Formula & Case & Theory & Remark & Hf–Cl distance between the reacting atoms in the transition state [Å] & Cl–Cu distance between the reacting atoms in the transition state [Å] \\
\hline
bare Cu(100) slab & reaction HfCl4 → HfCl3* + Cl* at a full inhibitor layer of butanethiol (bound by BuSH → C4H9S* + ½ H2; 5.9 per nm²), 1.01 nm² cell & r²SCAN+rVV10 & an inhibitor lifts off the surface, over an unknown barrier; includes a rearrangement of the surface; the inhibitors move aside, over an unknown barrier & 3.16 & 2.30 \\